Within PBEsol on HSE06 geometries, the Sb_La defect in hexagonal lanthanum sesquioxide (charge -1, spin 1/2, about Cs symmetry, nucleus: La with 7 O at 2.34 to 2.77 Å, 4.03 Å from the atom with the most spin, mean of 2 alike) (remark: this charge is never the stable one; the isotropic part lacks core polarization) is found to have an isotropic ¹³⁹La hyperfine coupling a of 24.3 MHz and an axial ¹³⁹La hyperfine coupling b (A∥ = a + 2b) of 3.29 MHz.